Calculations on an O atom (neighbours Zn at 1.98 Å (which has 4 O), In at 2.05 Å (4 O), In at 2.07 Å (5 O); 2.35 Å from the defect) at an O vacancy (charge +2; the missing O was bonded to 2 In and 2 Zn; nearest metals In at 2.4 Å, In at 2.5 Å, Zn at 2.6 Å, Zn at 2.6 Å and Zn at 3.4 Å) in amorphous In-Zn-O with In:Zn = 1:5 with r²SCAN (remark: not checked against measurements; a learned potential made the glass; without the cell's charged background, about 0.2 eV higher per unit of positive charge; with the core hole its sign may differ) yield an O 1s binding energy shift without final-state effects, relative to the O average in the defect-free film of 0.46 eV and a defect-induced initial-state shift in the O 1s binding energy of the same atom of 0.38 eV.
With CCSD(T)//ωB97X-D3(BJ), we obtain for the gas-phase DEA reaction TaCl3Br2 + e⁻ → TaCl2Br2 + Cl⁻ (remark: not checked against measurements) a thermodynamic threshold energy at 0 K of 0.03 eV.
Calculations on the etch step (*Ge)SiF3 + HF(g) + H2O(g) → *GeH + H2O(g) + SiF4(g) (HF breaking the last Si-Ge back bond, with H2O as the proton's relay) on Ge(111) surface with each topmost Ge atom bonded to one H atom (1.25 nm² cell) with HSE06-D3(BJ)//r²SCAN+rVV10 (remark: r2SCAN+rVV10 missed its lab check on barriers; other bonds change too) yield an E_act (adsorbed reactants → TS) of 1.26 eV, a TS energy relative to isolated reactants of 0.51 eV and a backward barrier from the surface-bound products of 1.82 eV.
With HSE06-D3(BJ)//r²SCAN+rVV10, we obtain for the etch reaction FeF3(s) + 3 HCl(g) → FeCl3(g) + 3 HF(g) of bulk FeF3 (R-3c) (remark: only r2SCAN+rVV10 has a lab check's verdict) an overall reaction energy per atom removed of 1.53 eV.
Calculations on the reaction Cu(P(CH3)3)(Cp)* + H* → Cu(P(CH3)3)* + CpH* on Al/Cu-terminated θ-CuAl2(101) with harmonic transition-state theory on rev-vdW-DF2 (remark: this method missed its lab check on barriers; only an estimate, as no saddle converged) yield a log10 k_b (s⁻¹ per site, unit coverages) at 300 °C of 3.6.
With RPBE//r²SCAN+rVV10, we obtain for the reaction Zr(HCOO)2* + F* + HCOOH(g) → Zr(HCOO)3* + HF(g) at the added Zr atom (originally bonded to 6 F) on β-ZrF4(100) with one added ZrF4 unit (1.54 nm² cell) (remark: not checked against measurements) a ΔE of ligand uptake of -0.01 eV.
Calculations on an O atom (bonded to 3 In and 1 Zn; 3.41 Å from the defect) at an O vacancy (charge 0; the missing O was bonded to 2 In, 1 Ga and 1 Zn; nearest metals Ga at 2.2 Å, Zn at 2.2 Å, In at 2.3 Å, In at 2.6 Å and In at 3.0 Å) in amorphous oxide with a metal composition of In:Ga:Zn = 2:1:1 with r²SCAN (remark: not checked against measurements; a learned potential made the glass; includes a lasting rearrangement of the glass; with the core hole its sign may differ) yield an O 1s binding energy shift without final-state effects, relative to the O average in the defect-free film of 0.23 eV and a defect-induced initial-state shift in the O 1s binding energy of the same atom of 0.31 eV.
Calculations on H3PO4 attack on a ScCl2(H2O)-NHSc(OH)2(H2O) cluster representing ScN with Sc–N bond rupture in aqueous medium (3 further explicit waters, etchant at 1 mol/L, an alternative to the lowest path found, a path on which the metal first binds the new group) with PBE0-D3(BJ)/SMD//B3LYP-D4 (remark: this method missed its lab check; the metal has fewer neighbors than in many solids, so may react far more easily than its film; the metal may hold too few waters; ωB97M-V's barriers on metals are below measured ones; forms with a further bridge, which can be much lower, were left out) yield a maximum Gibbs energy rise from the reactants or any minimum to a later transition state at 25 °C of 71.1 kJ/mol.